DFT results

r2SCAN-L predicts that BAl2As3 (P3m1) has a ΔH_f of -0.23 eV/atom.
PBEsol on HSE06 bands + SOC predicts that ordered Mg0.5Zn0.5O (P4/mmm, no. 123) (under 15 GPa) has a 300 K electron mobility averaged over x, y and z of 383.1 cm²/Vs, a basal-plane electron mobility at 300 K of 384.5 cm²/Vs and an electron mobility (∥ c, 300 K) of 380.4 cm²/Vs.
TPSS gives chalcopyrite magnesium silicon nitride a ΔH_f of -1.23 eV/atom.
mBJ gives Ge2S3Se (Pm) (+1% biaxial strain in the (100) plane) a computed smallest direct gap of 1.149 eV.